Simulation summary

[r²SCAN] YNiGe2 (Cmcm): G-modulus = 45 GPa, Young's modulus of elasticity = 119 GPa
[r²SCAN+rVV10] stannite Cu2HgSiTe4(102): surface energy = 0.5 J/m²
[r²SCAN] LuNb2B4 (Immm): G-modulus = 203 GPa, Young's modulus of elasticity = 473 GPa
[r²SCAN] neodymium orthoferrite (NdFeO3) (remark: without scattering by spins): κph,a (300 K, r2SCAN BTE) = 4.43 W/(m K), lattice contribution to the thermal conductivity along b at 300 K (Boltzmann transport, r2SCAN meta-GGA) = 5.77 W/(m K), κph ∥ c (300 K, BTE, r2SCAN) = 5.74 W/(m K), lattice contribution to the thermal conductivity at 300 K (directional average, single isotope per element, r2SCAN + BTE) = 5.36 W/(m K), maximum directional lattice thermal conductivity at 300 K from the Boltzmann transport equation with r2SCAN = 5.77 W/(m K)